Crystal	Space group	Case	Functional	Result
HfSn₂	Cmcm	-0.75% biaxial strain in the (001) plane	DFT (r2SCAN)	longest distance from Sn to its first shell of neighbours 3.561 Å; strain normal to the (001) plane 0.686 %
In2Sb2S3Se3	R3m	+2% biaxial strain in the (0001) plane	HSE06+D3(BJ)	calculated band gap 1.22 eV